Computed values

Compound	Space group	Functional	Remark	Maximum atomic magnetic moment μ$_{max}$ [μB]	Magnetisation μ$_{0M}$ [T]	Unsigned degree of spin polarisation at E$_{F}$ [%]	Energy of the lowest non-ferromagnetic order relative to the ferromagnetic state [meV per magnetic atom]
Mn$_{3}$CoSi$_{4}$	R3	OFR2	the magnetic order is undecided	0.63	0.00	0.00	-2